DFT results

parallel bilayer of BN in Ab Ab stacking, biaxial strain of -2%, stacking sequence read from the bottom up, capital letters denote anions
functional: optB86b-vdW
remark: not checked against measurements; sensitive to the choice of valence shells
energy relative to Ab Bc stacking: 25.53 meV per unit cell
interlayer distance between facing atomic planes: 3.525 Å

rutile TiO2 with 2 Ti replaced by Sc and 2 interstitial hydrogen in a supercell of 8 formula units, most stable configuration found, fully relaxed cell, P1 symmetry, parent rutile axes a ≤ b, monodomain response at 0 K and fixed strain
functional: DFT-PBEsol
remark: the same calculation in r2SCAN+rVV10 missed its lab check; undoped rutile TiO2 comes out much too soft
minimum principal static relative permittivity: 40.4
intermediate principal static dielectric constant: 41.2
ε_static (largest eigenvalue): 52.1